wurtzite Al0.75Sc0.25N with As on 8.33% of the anion sites, stress-free, one quasi-random Al36Sc12N44As4 cell | DFT-HSE06 | longitudinal sound speed along c at open circuit: 8.95 km/s
gaseous N,N'-di-tert-butylacetamidine (HtBu-amd), C atom (bonded to 3 H and C; C-C 1.53 Å; the 3rd highest in binding energy of 3 such; one of 2 alike), isolated molecule | r2SCAN ΔSCF on r2SCAN+rVV10 geometries | core-level C 1s binding energy (from the vacuum level, calibrated to one measured line): 289.82 eV | core-level C 1s binding-energy shift (relative to C bonded to 4 H in gaseous CH4): -1.02 eV | initial-state part of the C 1s shift (relative to C bonded to 4 H in gaseous CH4): -0.15 eV | final-state (screening) part of the C 1s shift (relative to C bonded to 4 H in gaseous CH4): -0.87 eV
hydroxylated α-cristobalite SiO₂(101) (single silanols, 4.9 OH/nm²), reaction O-SiHCl2* + H → O-SiCl2* + H2 (hydrogen abstraction by a radical; following O-H* + SiHCl3 → O-SiHCl2* + HCl; the grafted Si is bonded to one O of the surface), 1.63 nm² cell | RPBE//r2SCAN+rVV10 (remark: not checked against measurements) | reaction energy (from the separated reactants to the separated products): -0.70 eV | reaction energy (from the separated reactants to the adsorbed products, before desorption): -0.66 eV | desorption energy of the gaseous product: -0.03 eV
Y-doped zinc-blende Al₀.₈₃Sc₀.₁₇N (4.17% of cations replaced), stress-free, one quasi-random Al38Sc8Y2N48 cell | r2SCAN+rVV10 (remark: not checked against measurements) | energy relative to the wurtzite phase: 83.5 meV per formula unit
ZnSe (zinc selenide) (F4̄3m, cubic), Na in an interstitial site at the intrinsic (111) stacking fault, charge +1 | DFT-r2SCAN | Bader charge of Na (on the lowest site in the fault): 0.82 e | distance from Na to its nearest atom (on the lowest site in the fault): 2.747 Å | Bader charge of Na (far from the fault): 0.81 e | distance from Na to its nearest atom (far from the fault): 2.688 Å
hydrogenated amorphous silicon carbonitride (SiCN:H) with 39% H (modelled as Si36N22C28H54), one triplet O2 molecule | r2SCAN+rVV10 (remark: not checked against measurements; the glass is a bond-switching model; the search can miss sites where the gas takes an electron or reacts) | solution energy at the lowest site (from the free gas, negative if bound, median over 5 cells): -0.26 eV | solution energy at the lowest site with zero-point energy (from the free gas, negative if bound, median over 5 cells): -0.24 eV
Ag (silver) (Fm3̄m, cubic), Ru_Ag at the (111) intrinsic stacking fault | DFT-r2SCAN (remark: not checked against measurements) | segregation energy (on the site nearest the fault plane, negative if bound): 0.111 eV | segregation energy (on the lowest site near the fault, negative if bound): 0.001 eV
adsorbed CH₃CH on Co/Si-terminated CoSi₂(110) | rev-vdW-DF2 | shortest bond from adsorbate C to surface Si: 1.93 Å | C-H bond length within the adsorbate: 1.10 Å | C-C bond length within the adsorbate: 1.52 Å
*CH₃NCH₂ → *CH₃NCH + *H on NbSi₂(101̄2) (Si-terminated) | optB88-vdW//rev-vdW-DF2 (remark: the same calculation in rev-vdW-DF2 missed its lab check) | activation barrier from the adsorbed reactant: 0.71 eV | energy of the transition state relative to the gas-phase reactant: -1.13 eV
oxidation of a model Si(100) site by H₂O₂ in water (Si-Si bond of Si(OH)₂-Si, edge of a Si10 cage with H caps), 3 further explicit waters, etchant at 1 mol/L, multistep oxidation | r2SCAN-D4/SMD//B3LYP-D4 (remark: this method missed its lab check; the change with temperature is unreliable) | log10 of the Eyring rate per bond in s⁻¹ (80 °C, 1 mol/L of etchant): 3.2
otherwise H-covered Si(001)-2×1 with rebonded SB steps, reaction Ge2H6(g) → GeH3* + GeH3* (dissociative adsorption) at two neighbouring rebonded atoms at a step's foot (bare Si and bare Si), 4.73 nm² cell | r2SCAN+rVV10 (remark: other bonds change too; the product isn't quite the equation's) | zero-point correction to the reaction energy (from the separated reactants to the product): -0.02 eV
OH⁻-induced Ge–O bond breaking in the oxidized-SiGe model compound GeF₃-OSiH₃ in water, 3 further explicit waters, etchant at 1 mol/L, associative path | ωB97M-V/SMD//B3LYP-D4 (remark: this method missed its lab check) | Gibbs energy of the fourth transition state relative to the separated reactants (Ge-O breaks, 25 °C): -98.6 kJ/mol | Gibbs energy of the product complex relative to the separated reactants (25 °C): -113.5 kJ/mol
hcp Ru (P63/mmc), Zn on Ru's site next to a vacancy of Ru, in the lowest form on its migration path | DFT-r2SCAN (remark: a rival form or path lies close; the same calculation in PBEsol missed its lab check) | lowest principal value of the elastic dipole (positive if it expands the crystal): -9.0 eV | middle principal value of the elastic dipole (positive if it expands the crystal): -8.9 eV | highest principal value of the elastic dipole (positive if it expands the crystal): -5.1 eV
gas-phase dissociation AlH2(nPr) → AlH2 + nPr | ωB97M-V//ωB97X-D3(BJ) (remark: not checked against measurements) | bond dissociation energy at 0 K: 3.35 eV
CH₃CH₂CH₂CH₂(a) → CH₃CH₂CH₂CH(a) + H(a) on IrAl(110)-Al/Ir | rev-vdW-DF2 (remark: not checked against measurements) | reaction energy (each species adsorbed separately): -0.03 eV
the gas-phase ion-pair formation e⁻ + AlCl(OH2) → AlCl⁻ + H2O⁺ + e⁻ | B2GP-PLYP-D3(BJ)//ωB97X-D3(BJ) (remark: not checked against measurements) | thermochemical threshold energy at 0 K: 12.67 eV
Os (osmium) (P6₃/mmc, hexagonal), unsupported (112̄0) film with a thickness of 0.41 nm, made, 3 atomic layers, 300 K, current along [1-100] | RPBE on rescaled r2SCAN geometries (remark: not checked against measurements; functionals differ widely on its moments) | ballistic conductance per width (Fermi level shifted by -0.2 eV): 3.88 G₀/nm | ballistic conductance per width (Fermi level shifted by -0.1 eV): 4.52 G₀/nm | ballistic conductance per width (Fermi level shifted by +0.1 eV): 5.81 G₀/nm | ballistic conductance per width (Fermi level shifted by +0.2 eV): 5.58 G₀/nm
HfSiO4 (I41/amd), B on Si's site, charge 0, spin 1/2, about Cs symmetry, nucleus: Hf with 8 O at 2.08 to 2.37 Å, 2.37 Å from the atom with the most spin | PBEsol on HSE06 geometries (remark: the isotropic part lacks core polarization) | isotropic ¹⁷⁷Hf hyperfine coupling a: -8.95 MHz | axial ¹⁷⁷Hf hyperfine coupling b (A∥ = a + 2b): -0.38 MHz
gas-phase reaction WO(NEtMe)4 → WO(NEtMe)3 + NEtMe | PBE0-D3(BJ) (remark: not checked against measurements) | bond dissociation enthalpy at 298 K: 225.5 kJ/mol | reaction entropy at 298 K and 1 bar: 249 J/(mol K)
gas-phase dissociative electron attachment e⁻ + BCl(NEt2) → BCl⁻ + NEt2 | B2GP-PLYP-D3(BJ)//ωB97X-D3(BJ) (remark: not checked against measurements) | thermochemical threshold energy at 0 K: 3.83 eV
pair of neutral C and Ag atoms in vacuum, lowest electronic state found, classical scattering by the repulsive part of the potential, by centre-of-mass energy | scalar-relativistic r2SCAN (remark: not checked against measurements) | momentum-transfer cross section (at 100 eV): 2.45 Å² | momentum-transfer cross section (at 300 eV): 1.47 Å² | momentum-transfer cross section (at 1000 eV): 0.720 Å² | momentum-transfer cross section (at 3000 eV): 0.315 Å²
aqueous cleavage of the Si-H bond of Si(OSiH3)3-H (a cluster model of silicon's native oxide) by F⁻, 3 further explicit waters, etchant at 1 mol/L, associative path | ωB97M-V/SMD//B3LYP-D4 (remark: this method missed its lab check) | electronic energy of the reactant complex relative to the separated reactants: -25.3 kJ/mol | electronic energy of the first transition state relative to the separated reactants (Si-F forms): -45.0 kJ/mol | electronic energy of the intermediate relative to the separated reactants (adduct): -54.2 kJ/mol | electronic energy of the second transition state relative to the separated reactants (Si-O forms, Si-H breaks and 2 H transfers): 23.0 kJ/mol | electronic energy of the product complex relative to the separated reactants: -118.8 kJ/mol
SF₄/Co(0001), clean surface, coverage 1.19 per nm², intact | r2SCAN+rVV10 (remark: at best metastable, as a reacted form is lower in r2SCAN+rVV10) | deformation energy of the surface: 0.07 eV | deformation energy of the adsorbate: 0.66 eV | interaction energy of the deformed adsorbate and surface: -1.70 eV | nonlocal dispersion term of the adsorption energy: -0.38 eV | zero-point energy change on adsorption: -0.02 eV | highest harmonic wavenumber of the adsorbate: 681 cm-1
gaseous Zr(NEt2)4, name: tetrakis(diethylamido)zirconium | B2GP-PLYP-D3(BJ)//ωB97X-D3(BJ) (remark: not checked against measurements; more diffuse functions might bind the anion more; the ion is at best metastable) | adiabatic electron affinity: -0.52 eV | anion vertical detachment energy: -0.15 eV
Ta-site Li in amorphous TaN, mean over sites | DFT-r2SCAN (remark: not checked against measurements; a learned potential made the glass; some hops end in hardly any well; sites were chosen for an easy hop of the host's atom) | barrier to hop into a neighbouring Ta vacancy: 0.16 eV
Cl_Si in NiSi₂(111) (Si-terminated, top-plane site), Cl relaxes off the site | r2SCAN+rVV10 on rescaled rev-vdW-DF2 geometries (remark: the same calculation in rev-vdW-DF2 missed its lab check on pure metals; metastable, as the impurity lies lower away from the site) | substitution energy (Cl taken from gaseous HCl minus ½ H2, Si returned to solid Si): 0.36 eV | segregation energy (from the like site 4.6 Å deep, negative if this site is favored): -3.13 eV
amorphous InGaZnO₄ with a low mass density of 5.53 g cm⁻³, O atom (bonded to 2 In, 1 Ga and 1 Zn; 3.56 Å from the defect) at interstitial H (charge +1; as a hydroxyl; nearest metals Ga at 2.4 Å, Ga at 2.5 Å, In at 2.7 Å, Ga at 2.8 Å and In at 3.5 Å) | DFT-r2SCAN (remark: not checked against measurements; a learned potential made the glass; without the cell's charged background, about 0.2 eV higher per unit of positive charge; with the core hole its sign may differ) | initial-state O 1s binding-energy shift (relative to its element's mean in the defect-free film): 0.40 eV | initial-state O 1s binding-energy shift (relative to the same atom without the defect): 0.19 eV
ruthenium atom replacing aluminum at the Σ3 [11̄0](111) symmetric tilt grain boundary in RuAl of CsCl type, one antisite atom per 0.62 nm² | DFT-r2SCAN (remark: not checked against measurements) | segregation energy from a substitutional site in bulk RuAl (negative if bound) (most stable site): -0.34 eV
monoclinic (P21/c) ZrO2 with S on 3.12% of the anion sites, stress-free, Zr32O62S2 cell | r2SCAN+rVV10 | density: 5.853 g/cm³ | effective polar phonon frequency: 335 cm-1
gas-phase reaction GaMe2(hmds) → GaMe2 + hmds, hmds: bis(trimethylsilyl)amido | a collision-limit estimate on CCSD(T)//PBE0-D3(BJ) (remark: not checked against measurements) | log10 of an upper bound on the high-pressure rate constant in s⁻¹ (200 °C): -25.1 | log10 of an upper bound on the high-pressure rate constant in s⁻¹ (300 °C): -17.2 | log10 of an upper bound on the high-pressure rate constant in s⁻¹ (400 °C): -11.6
3C-SiC (F-43m), Ge on C's site, charge +2, 2 unpaired electrons | r2SCAN + T-matrix (remark: not checked against measurements; the defect's scattering is probably a little low; a weak resonance can come from the cell's size; leaves out scattering by the defect's spin or reorientation; rough, as its electronic state depends on the k-points) | resonant phonon-scattering frequency: 4.6 THz
Mo adatom on pseudomorphic 2 ML Nb/W(110) | RPBE (remark: the same calculation in r2SCAN+rVV10 missed its lab check on metal adatoms; the added element's arrangement is assumed) | adsorption energy from the free atom (negative if bound): -3.719 eV